Simulation summary

## (111) surface of TiN with a full oxygen overlayer where the next nitrogen layer would lie and hydrogen on every third oxygen atom, Cl atom (bonded to Mo, and to Ti of the surface; accepting an H bond from O; one of 2 alike) of intact adsorbed MoCl5, 1.08 nm⁻² coverage
r2SCAN ΔSCF on r2SCAN+rVV10 geometries results
remark: its lab check passed, but had no case like this; an idealized termination; may be in another magnetic state; a bond of the surface opens
Cl 2p3/2 core-level binding energy relative to E_F (calibrated against one experimental peak): 197.96 eV

## (0001) surface of β-Si3N4 with NH2 and NH coverages of 6.0 and 6.0 nm⁻², Cl atom (bonded to Al; accepting 2 H bonds from N) of intact adsorbed AlMe2Cl, 0.67 nm⁻² coverage
HSE06 ΔSCF on r2SCAN+rVV10 geometries results
remark: its lab check passed, but had no case like this
Cl 2p3/2 core ionization energy (relative to the vacuum level of the surface with no adsorbate, calibrated using one experimental peak): 202.55 eV

## pristine Rh(111), Cl atom (bonded to Al, and to Rh of the surface) of intact adsorbed AlMeCl2, 1.01 nm⁻² coverage
r2SCAN ΔSCF on r2SCAN+rVV10 geometries results
remark: its lab check passed, but had no case like this
Cl 2p3/2 core-level binding energy relative to E_F (calibrated against one experimental peak): 198.56 eV

## amorphous HfO2 with 6.7 OH per nm², Cl atom (bonded to Hf of the surface; accepting an H bond from O) of reacted SOCl2 (split into ClO2S (with O from the slab, on Hf) and Cl (on Hf)), coverage 0.84 per nm²
r2SCAN ΔSCF on r2SCAN+rVV10 geometries results
remark: its lab check passed, but had no case like this; one small patch, and a learned potential made the glass; other products may be lower
Cl 2p3/2 core ionization energy (relative to the vacuum level of the surface with no adsorbate, calibrated using one experimental peak): 201.96 eV

## Ru(0001), with a quarter layer of O in hcp hollows (2×2), Cl atom (bonded to Si) of intact adsorbed SiMe2Cl2, coverage 0.99 per nm²
PBEsol ΔSCF on r2SCAN+rVV10 geometries results
remark: its lab check passed, but had no case like this; at best metastable, as a reacted form is lower; the hole is probably overscreened in this small cell; a charge-transfer final state, so the main line may lie higher
Cl 2p3/2 core-level binding energy relative to E_F (calibrated against one experimental peak): 200.05 eV

## bare (0001)-oriented slab of hexagonal La2O3, Cl atom (in ClMoO2; bonded to Mo) of the adsorbed product of the step MoO2Cl2 → MoO2Cl* + Cl*, 0.83 nm⁻² coverage
PBEsol ΔSCF on r2SCAN+rVV10 geometries results
remark: its lab check passed, but had no case like this; the product may have lower forms; a little less sure, as it converged slowly
Cl 2p3/2 core ionization energy (relative to the vacuum level of the surface with no adsorbate, calibrated using one experimental peak): 202.76 eV

## bare, unpassivated (110) RuAl, Cl atom (bonded to Sn) of intact adsorbed SnCl4, 1.00 nm⁻² coverage
r2SCAN ΔSCF on r2SCAN+rVV10 geometries results
remark: its lab check passed, but had no case like this; partly dissociated, with a bond stretched by over 18%; at best metastable, as a reacted form is lower; a charge-transfer final state, so the main line may lie higher
Cl 2p3/2 core-level binding energy relative to E_F (calibrated against one experimental peak): 198.01 eV

## pristine Cu(111), Cl atom (in Cl2OP; bonded to P) of reacted POCl3 (split into Cl2OP (on Cu) and Cl (on Cu)), 1.14 nm⁻² coverage
RPBE ΔSCF on r2SCAN+rVV10 geometries results
remark: its lab check passed, but had no case like this; other products may be lower
Cl 2p3/2 core-level binding energy relative to E_F (calibrated against one experimental peak): 199.02 eV

## unpassivated silicon (100) in the p(2×2) tilted-dimer structure, Cl atom (bonded to Si of the surface) of reacted ClF3 (split into Cl (on Si) and 3 × F (on Si)), 0.85 nm⁻² coverage
HSE06 ΔSCF on r2SCAN+rVV10 geometries results
remark: other products may be lower
Cl 2p3/2 core ionization energy (relative to the vacuum level of the surface with no adsorbate, calibrated using one experimental peak): 203.89 eV

## bare Ir(111), Cl atom (in Cl2Si; bonded to Si) of reacted SiHCl3 (split into Cl2Si (on Ir), H (on Ir) and Cl (on Ir)), coverage 0.98 per nm²
RPBE ΔSCF on r2SCAN+rVV10 geometries results
remark: its lab check passed, but had no case like this; other products may be lower
Cl 2p3/2 core-level binding energy relative to E_F (calibrated against one experimental peak): 199.11 eV

## pristine Al(111), Cl atom (in Cl3Si; bonded to Si; one of 2 alike) of reacted SiCl4 (split into Cl3Si (on Al) and Cl (on Al)), 0.91 nm⁻² coverage
r2SCAN ΔSCF on r2SCAN+rVV10 geometries results
remark: its lab check passed, but had no case like this; other products may be lower
Cl 2p3/2 core-level binding energy relative to E_F (calibrated against one experimental peak): 199.36 eV

## clean amorphous InGaZnO4 surface, Cl atom (bonded to Hf, and to Zn of the surface) of intact adsorbed HfCl4, 0.86 nm⁻² coverage
PBEsol ΔSCF on r2SCAN+rVV10 geometries results
remark: its lab check passed, but had no case like this; one small patch, and a learned potential made the glass
Cl 2p3/2 core ionization energy (relative to the vacuum level of the surface with no adsorbate, calibrated using one experimental peak): 204.93 eV

## clean NiSi(010) (Pnma setting, b the shortest axis), Cl atom (in Cl2Sn; bonded to Sn, and to 2 Ni of the surface) of reacted SnCl4 (split into Cl2Sn (on Ni and Si) and 2 × Cl (on Si)), 0.89 nm⁻² coverage
PBEsol ΔSCF on r2SCAN+rVV10 geometries results
remark: its lab check passed, but had no case like this; the thin slab distorts; the surface is metastable, as it has a lower form; other products may be lower
Cl 2p3/2 core-level binding energy relative to E_F (calibrated against one experimental peak): 198.32 eV

## dehydrated a-SiO2 (strained, exposed Si sites, 1.4 free OH nm⁻²), Cl atom (in ClF; bonded to F, and to O of the surface) of reacted ClF3 (split into ClFO (with O from the slab, with no bond to the surface) and 2 × F (on Si)), 0.69 nm⁻² coverage
PBEsol ΔSCF on r2SCAN+rVV10 geometries results
remark: its lab check passed, but had no case like this; one small patch, and a learned potential made the glass; the surface is metastable, as it has a lower form; other products may be lower; less sure, as electrons probably drifted into a level that the hole pulls down
Cl 2p3/2 core ionization energy (relative to the vacuum level of the surface with no adsorbate, calibrated using one experimental peak): 210.25 eV

## clean Si-Co-Si trilayer-terminated CoSi2(111), Cl atom (bonded to Si and Co of the surface) of reacted SiMeCl3 (split into CH3Cl2Si (on Co and Si) and Cl (on Co and Si)), 0.91 nm⁻² coverage
RPBE ΔSCF on r2SCAN+rVV10 geometries results
remark: its lab check passed, but had no case like this; other products may be lower
Cl 2p3/2 core-level binding energy relative to E_F (calibrated against one experimental peak): 198.88 eV

## bare TiO2 rutile (110) surface, Cl atom (in ClMoO2; bonded to Mo, and to Ti of the surface) of the adsorbed product of the step MoO2Cl2 → MoO2Cl* + Cl*, 0.87 nm⁻² coverage
PBEsol ΔSCF on r2SCAN+rVV10 geometries results
remark: its lab check passed, but had no case like this; the product may have lower forms
Cl 2p3/2 core ionization energy (relative to the vacuum level of the surface with no adsorbate, calibrated using one experimental peak): 204.41 eV

## α-Al2O3 (0001) (hydroxylated, bridging OH: 15.3 nm⁻²), Cl atom (bonded to Ga; accepting 2 H bonds from O; one of 3 alike) of intact adsorbed GaCl3, 0.73 nm⁻² coverage
PBEsol ΔSCF on r2SCAN+rVV10 geometries results
remark: its lab check passed, but had no case like this
Cl 2p3/2 core ionization energy (relative to the vacuum level of the surface with no adsorbate, calibrated using one experimental peak): 203.76 eV

## Cl/GaN(0001) at θ = 0.75 Cl per surface Ga, surface Cl atom (bonded to Ga; level with the surface's top heavy atom; one of 3 alike)
HSE06 ΔSCF on r2SCAN+rVV10 geometries results
remark: its lab check passed, but had no case like this; the slab has an unscreened polarization field
binding energy E_b of the chlorine 2p3/2 level with respect to the vacuum level on a scale anchored to one measured peak: 204.40 eV

## bare, unpassivated (100) MgO, Cl atom (bonded to Ti, and to Mg of the surface; one of 4 alike) of intact adsorbed TiCl4, 0.71 nm⁻² coverage
r2SCAN ΔSCF on r2SCAN+rVV10 geometries results
remark: its lab check passed, but had no case like this; a bond of the surface opens
Cl 2p3/2 core ionization energy (relative to the vacuum level of the surface with no adsorbate, calibrated using one experimental peak): 203.33 eV

## gaseous germanium tetrachloride (GeCl4), Cl atom (bonded to Ge; one of 4 alike), isolated molecular species
RPBE ΔSCF on r2SCAN+rVV10 geometries results
binding energy E_b of the chlorine 2p3/2 level with respect to the vacuum level on a scale anchored to one measured peak: 206.41 eV
Cl 2p3/2 core-electron binding energy shift (ΔCEBE) relative to Cl bound to H in an isolated HCl molecule: -0.98 eV

## pristine Co(0001), Cl atom (in Cl3Mo; bonded to Mo, and to Co of the surface; one of 2 alike) of the adsorbed product of the step MoCl4* → MoCl3* + Cl* (earlier: MoCl5 dissociates at its bond to Cl), 1.19 nm⁻² coverage
RPBE ΔSCF on r2SCAN+rVV10 geometries results
remark: its lab check passed, but had no case like this; the product may have lower forms
Cl 2p3/2 core-level binding energy relative to E_F (calibrated against one experimental peak): 198.55 eV

## bare, unpassivated (110) NiAl, Cl atom (in Cl3Ge; bonded to Ge, and to Al of the surface; one of 2 alike) of reacted GeCl4 (split into Cl3Ge (on Al and Ni) and Cl (on Al and Ni)), 1.08 nm⁻² coverage
r2SCAN ΔSCF on r2SCAN+rVV10 geometries results
remark: its lab check passed, but had no case like this; other products may be lower
Cl 2p3/2 core-level binding energy relative to E_F (calibrated against one experimental peak): 198.72 eV

## pristine Mo(110), Cl atom (bonded to Ta, and to 2 Mo of the surface; one of 2 alike) of intact adsorbed TaCl5, 0.89 nm⁻² coverage
RPBE ΔSCF on r2SCAN+rVV10 geometries results
remark: its lab check passed, but had no case like this; at best metastable, as a reacted form is lower
Cl 2p3/2 core-level binding energy relative to E_F (calibrated against one experimental peak): 199.19 eV

## (10-10) surface of AlN with one OH group bound to each outermost aluminum atom and one hydrogen atom to each outermost nitrogen atom, Cl atom (in ClMoO2; bonded to Mo) of the adsorbed product of the step O-H* + MoO2Cl2 → O-MoO2Cl* + HCl, 1.08 nm⁻² coverage
PBEsol ΔSCF on r2SCAN+rVV10 geometries results
remark: its lab check passed, but had no case like this; the surface is metastable, as it has a lower form; the product may have lower forms
Cl 2p3/2 core ionization energy (relative to the vacuum level of the surface with no adsorbate, calibrated using one experimental peak): 203.91 eV

## bare W(110), Cl atom (bonded to 3 W of the surface) of reacted MoO2Cl2 (split into ClMoO2 (on W) and Cl (on W)), coverage 0.88 per nm²
RPBE ΔSCF on r2SCAN+rVV10 geometries results
remark: its lab check passed, but had no case like this; other products may be lower
Cl 2p3/2 core-level binding energy relative to E_F (calibrated against one experimental peak): 199.57 eV

## gaseous dichlorosilane (SiH2Cl2), Cl atom (bonded to Si; one of 2 alike), isolated molecular species
RPBE ΔSCF on r2SCAN+rVV10 geometries results
binding energy E_b of the chlorine 2p3/2 level with respect to the vacuum level on a scale anchored to one measured peak: 206.38 eV
Cl 2p3/2 core-electron binding energy shift (ΔCEBE) relative to Cl bound to H in an isolated HCl molecule: -1.01 eV

## bare C54-TiSi2(001), Cl atom (bonded to Si, and to Ti of the surface; Cl-Si 2.45 Å, Cl-surface Ti 2.42 Å; one of 2 alike) of intact adsorbed Si2Cl6, coverage 0.64 per nm²
PBEsol ΔSCF on r2SCAN+rVV10 geometries results
remark: its lab check passed, but had no case like this; the thin slab distorts; the surface is metastable, as it has a lower form; partly dissociated, with a bond stretched by over 18%; at best metastable, as a reacted form is lower; a bond of the surface opens
Cl 2p3/2 core-level binding energy relative to E_F (calibrated against one experimental peak): 198.92 eV

## pristine wurtzite ZnO(10-10), Cl atom (bonded to 2 Zn of the surface) of the adsorbed product of the step MoO2Cl* → MoO2* + Cl* (earlier: MoO2Cl2 dissociates at its bond to Cl), 0.75 nm⁻² coverage
HSE06 ΔSCF on r2SCAN+rVV10 geometries results
remark: its lab check passed, but had no case like this; the product may have lower forms
Cl 2p3/2 core ionization energy (relative to the vacuum level of the surface with no adsorbate, calibrated using one experimental peak): 203.67 eV